[DFT-r2SCAN] Nb5Ta3P8 (Amm2), Mo incorporated on the Nb sublattice (Mo(Nb)) (site 3 of 4), 1 of 10 replaced: unit cell dimension a = 3.333 angstrom, cell parameter along the b axis = 6.649 angstrom, unit cell dimension c = 22.79 angstrom, average bond length at the dopant site (6 nearest neighbors) = 2.507 angstrom, ΔV/V (per-atom volumes) = -0.735 %
[r²SCAN+D3(BJ)] VMoW2S8 (Imm2): unit cell dimension a = 3.170 angstrom, cell parameter along the b axis = 24.32 angstrom, unit cell dimension c = 5.495 angstrom
[DFT-r2SCAN] geikielite (MgTiO3) (R-3), Au substituting for Ti, 1 in 14: unit cell dimension a = 5.070 angstrom, unit cell dimension c = 13.90 angstrom, average bond length at the dopant site (6 nearest neighbors) = 2.094 angstrom, ΔV/V (per-atom volumes) = 0.830 %
[DFT-r2SCAN] Al3IrCa3Si2 (P-62m): unit cell dimension a = 6.885 angstrom, unit cell dimension c = 4.338 angstrom, volumetric mass density = 4.192 g/cm³, mean nearest-neighbour distance = 2.770 angstrom, min. internuclear distance = 2.690 angstrom